Computed values

t-phase ZrO2 (P42/nmc) with 6.25% Ca (cation-site basis) and 3.12% compensating O vacancies (O-site basis), polar-phase (111) in-plane lattice, ε_∥ = -2%, this phase in its lowest-energy epitaxial orientation, single quasirandom Zr30Ca2O62 supercell
functional: r2SCAN
remark: the same calculation in r2SCAN+rVV10 missed its lab check; the tetragonal cell is distorted, and is tetragonal only on average
energy relative to the antipolar Pbca film: -25.2 meV per formula unit